Calculated properties

Formula & Symmetry & Theory & Remark & Harmonic average of the effective mass of holes over crystal directions [m₀] \\
\hline
monoclinic Cs$_{2}$Te$_{5}$ & C2/m & WC & - & 0.418 \\
Zn5S2Te3 & R3m & r2SCAN+D3(BJ) & - & 0.280 \\
HgMgC4N4S4 & I-4 & vdW-DF3-opt1 & doubtful: it relaxed to a cell whose proportions differ from the given one's by over 8% & 2.754 \\
tetragonal CsCuC$_{2}$ & P4/mmm & SCAN & doubtful & 0.940 \\